rock-salt lithium fluoride / PBEsol / lattice constant a 4.008 Å / density 2.676 g/cm³ / mean distance to the nearest neighbour 2.004 Å [measured: a = 4.026 Å (cubic, 298 K, asymmetric X-ray film method), density 2.635 g/cm³ (cubic, 293 K)]